Simulation summary

* Fe2Ir5Ni2, (001)-oriented film, around 11 Å in thickness, indices relative to the ordered structure's axes: r2SCAN (remark: not the ground state) magnetic moment 0.8 μB per atom
* IrNi5 (space group Amm2): v2-sregTM magnetic moment 0.7 μB per atom
* O'3-NaNiO2: r2SCAN magnetic moment 0.2 μB per atom
* AgPd2V (space group P4/mmm), (110) slab, film 3.9 angstroms in thickness: PBEsol+SOC magnetic moment 0.5 μB per atom
* In2O5V (space group Cmcm), (010) slab, film 10.7 angstroms in thickness: r2SCAN magnetic moment 0.1 μB per atom
* CrHf2In (space group P4/mmm), (110) slab, film 6.9 angstroms in thickness: PBEsol (remark: doubtful) magnetic moment 0.3 μB per atom
* Al3CoNiRh (space group P3m1), (11-20) slab, film 8.2 angstroms in thickness: PBEsol magnetic moment 0.0 μB per atom
* Al2OY4, (100)-oriented film, roughly 11 angstroms thick, using the ordered phase's crystallographic axes, outermost yttrium atoms replaced by erbium: PBEsol magnetic moment 0.3 μB per atom
* GeIrPr (space group Pnma): GAM magnetic moment 0.8 μB per atom
* Mn2Pd3 (space group I4/mmm), (001) surface, 15.5 Å film: r2SCAN (remark: not the ground state) magnetic moment 1.9 μB per atom
* Cu2S5Sr2U (space group C2/m), (010) slab, film 3.9 angstroms in thickness: PBEsol magnetic moment 0.2 μB per atom
* Ta2TiFe3As3 (space group Amm2): r2SCAN (remark: doubtful: it relaxed to a cell whose proportions differ from the given one's by over 8%) magnetic moment 0.7 μB per atom
* Ti2Pt3Zn (space group C2/m): LDA magnetic moment 0.0 μB per atom
* GdNbO4 (space group C2/c), (010) slab, film 16.5 angstroms in thickness: HISS magnetic moment 1.2 μB per atom
* Al5Co2Ta (space group I4/mmm), (100) slab, film 5.8 angstroms in thickness: r2SCAN+rVV10 magnetic moment 0.2 μB per atom
* FeH3Na (space group P6_3/mmc): r2SCAN magnetic moment 0.4 μB per atom